Within harmonic transition-state theory on RPBE//rev-vdW-DF2, the reaction N2O* → NO* + N* on Ir(111) precovered with 2.9 CH2CHCH2 per nm² (1.03 nm² cell) (remark: the barrier may be far too high, as the path may not begin at the reactant's lowest pose) is found to have a 300 °C reverse rate constant per site at unit coverages, log10(k/s⁻¹) of -3.7 and a log10 of the reactive uptake coefficient at 300 °C, excluding site blocking by the layer of -13.8.

Within DFT (PBEsol), a single Hf adatom at a square-microfacet (A-type) step on the Cu(111) surface (remark: the adatom is metastable, as it's lower once it enters or rearranges the surface) is found to have a relative energy of the lower-edge step site (terrace = 0) of -1.139 eV.

Within r²SCAN+rVV10//rev-vdW-DF2, the reaction AlH(CH3)2* → Al(CH3)2* + H* on Al-terminated RuAl(100) precovered with 6.5 CH3 per nm² (slab cell with a surface area of 1.07 nm²) (remark: this method puts whole depositions too far uphill; the layer rearranges into a higher form than its reference, and a lower one may exist; an adsorbed state may be short-lived) is found to have a reaction energy relative to isolated adsorbed species, without coadsorbate interactions of 0.51 eV.

Within HSE06 hybrid DFT, arsenic on the oxygen site (AsO) in c-indium(III) oxide (total spin moment of 0 μB in the +3 charge state and 1 μB in the +2 charge state, with a metastable structure in the +3 charge state) (remark: it has rearranged away from the named sites; a lower electronic state was found; one charge is never the lowest (negative U); one vibration describes it poorly; the host also self-traps holes; such barriers missed their lab check, and real ones can be far lower) is found to have a classical hole trapping barrier from configuration-coordinate potential energy curves, defect charge +2 before capture of 0.01 eV.

Within DD-PBE0 on HSE06 geometries, a niobium–hydrogen defect pair (Nb(Zr)–H(i)) in monoclinic zirconium dioxide (charge +1, spin 1/2, about C1 symmetry, nucleus: Zr with 7 O at 2.05 to 2.26 Å, 3.54 Å from the atom with the most spin) (remark: hardly checked against measurements for such a metal; the isotropic part is numerically unsure by about 3 MHz; the isotropic part lacks core polarization) is found to have an isotropic component of the ⁹¹Zr hyperfine tensor of -6.65 MHz.

Calcium diffusing by the vacancy mechanism in nickel monoaluminide in No. 221 (Ca substituting for Ni together with an Ni vacancy as the initial state, whose lowest-energy solute-vacancy complex places Ca on an Al site) was studied in r2SCAN meta-GGA (remark: this method missed its lab check; may not be converged with the cell's size; an upper bound), where its diffusion activation energy at constant vacancy concentration equals 2.63 eV.

He migration by the interstitial mechanism in IrO2 in P42/mnm was studied in PBEsol on rescaled r²SCAN geometries (remark: not checked against measurements), where its activation energy for migration along [001] neglecting zero-point energy equals 0.06 eV and its ZPE-corrected migration barrier in the [001] direction (ZPE from r2SCAN) equals 0.06 eV.

The etch step (*Ge)(*GeH)2Ge• + CH3F(g) → (*Ge)(*GeH)2GeF + CH3(g) (the dangling bond taking F from CH3F) on H-terminated Ge(110) (one H per surface Ge atom) (A_cell = 1.36 nm²) was studied in r²SCAN+rVV10, where its zero-point energy term ΔZPE in the reaction barrier from the adsorbed state equals -0.10 eV, its zero-point energy correction to the TS energy with respect to the isolated reactants equals -0.08 eV, its zero-point contribution to the adsorption energy of the reactant equals 0.01 eV and its zero-point correction ΔE_ZPE to the energy of reaction from isolated reactants to isolated products equals -0.19 eV.

A titanium–hydrogen defect pair (Ti(Hf)–H(i)) in zircon-type hafnium orthosilicate (charge 0, spin 1/2, about C1 symmetry, nucleus: Si with 4 O at 1.60 to 1.69 Å, 3.86 Å from the atom with the most spin) was studied in r²SCAN on HSE06 geometries, where its spin density integrated over the atom's Voronoi cell equals 0.001 electrons.

Within r²SCAN+rVV10 on rescaled r²SCAN geometries, the bound Ar–vacancy pair, with the vacancy on the Al site, in AlMo3 in No. 223 (remark: not checked against measurements) is found to have a common logarithm of the vacancy content per matrix atom that puts half of the Ar in Ar–vacancy complexes at 100 °C of -86.9, a common logarithm of the vacancy content per matrix atom that puts half of the Ar in Ar–vacancy complexes at 400 °C of -48.8 and a common logarithm of the vacancy content per matrix atom that puts half of the Ar in Ar–vacancy complexes at 800 °C of -31.2.

Within r²SCAN+rVV10, a shorted metal-ferroelectric-metal structure of Pca2_1 Hf0.5Zr0.5O2(001) with N-terminated TiN(111) as top and bottom electrodes (8 cation planes thick, ordered alloy, rock-salt TiN strained to fit the film, abrupt single-domain model, polarization counted from cubic fluorite, with 1 O removed for each outermost cation at its top interface, at the bottom electrode) (remark: this method missed its lab check; an electrode reconstructed; includes any change in the interface's bonding) is found to have a ferroelectric modulation of the electron barrier height (polarisation away from minus towards the electrode) of -2.95 eV and a λ_eff of -0.215 Å.

An O atom (bonded to 1 Ga and 3 Zn; to 1 Ga and 2 Zn without the defect; 3.57 Å from the defect) at an O vacancy with one H 4.1 Å away (charge +1; as H on metal; the missing O was bonded to 2 Ga and 1 Zn; the metals nearest to the vacant site are Zn at 2.0 Å, Ga at 2.5 Å, Ga at 3.3 Å, In at 3.6 Å and In at 3.7 Å) in amorphous InGaZnO4 of low density (4.75 g/cm³) was studied in r2SCAN meta-GGA (remark: not checked against measurements; a learned potential made the glass; includes a lasting rearrangement of the glass; without the cell's charged background, about 0.2 eV higher per unit of positive charge; with the core hole its sign may differ), where its O 1s binding energy shift in the initial-state approximation, relative to the O mean in the pristine film equals -0.49 eV and its initial-state oxygen 1s core-electron binding energy minus that of the same atom without the defect equals -0.17 eV.

Tantalum on the silicon site at the undissociated screw dislocation in silicon carbide in No. 216 (Burgers vector 1/2⟨110⟩, line along ⟨110⟩, core structure: glide set, reconstructed with a double period, one defect per 12.3 Å of line) was studied in r2SCAN meta-GGA, where its nearest-neighbor distance of Ta in bulk, q = +1 equals 2.02 Å and its Löwdin charge of Ta in the bulk, charge state +1 equals 1.25 e.

Within transition-state theory on r²SCAN+rVV10, a single Ag adatom at an A step (with a square microfacet) of Au(111) (remark: this method missed its lab check on barriers) is found to have a hop frequency per pathway along the bottom of the step at 25 °C of 1.3e+06 s⁻¹, a hop frequency per pathway along the bottom of the step at 100 °C of 2.5e+07 s⁻¹, a hop frequency per pathway along the bottom of the step at 250 °C of 7.1e+08 s⁻¹ and a hop frequency per pathway along the bottom of the step at 400 °C of 4.6e+09 s⁻¹.

Within BEEF-vdW on rev-vdW-DF2 geometries, an ordered monolayer of the carboxylic acid C8H8O2 (R-COOH → RCOO* + ½ H2, R = benzyl) on adsorbate-free Ag(111) surface (areal density 3.47 nm⁻², 1-molecule supercell) (remark: not checked against measurements) is found to have an average reaction energy per adsorbate (uncoated surface and gas as reference, negative = favourable) of -0.41 eV and a work function of the bare surface of 4.68 eV.

Within LAK on r²SCAN geometries, an In atom (bonded to 6 O; 3.65 Å from the defect) at an O vacancy holding two H (charge 0; as two H on metals; the missing O was bonded to 2 In and 1 Ga; nearest metals In at 1.8 Å, Ga at 2.0 Å, In at 2.9 Å, Zn at 3.1 Å and In at 3.3 Å) in amorphous indium gallium zinc oxide with an atomic ratio of In:Ga:Zn = 3:1:1 (remark: such values missed their lab check, which had only other elements; a learned potential made the glass; includes a lasting rearrangement of the glass) is found to have a nuclear quadrupole interaction constant C_Q(¹¹⁵In) of 147 MHz.